DFT results

At the DFT-PBE level, Fe3Co2Ni3 (space group Pm, #6) (remark: doubtful: it includes the strain energy of another functional's geometry) shows an energy of mixing from Fe3Co5 and Fe3Ni5 in the Amm2 structure of -18.01 meV/atom.